{"compound": "Rb2NaMnF6", "space_group": "I4/mmm", "system": "Zn substituting for Mn, 1 in 4", "method": "r²SCAN+rVV10", "net spin moment of the cell [μB]": 11, "largest spin moment on one atom [μB]": 3.298}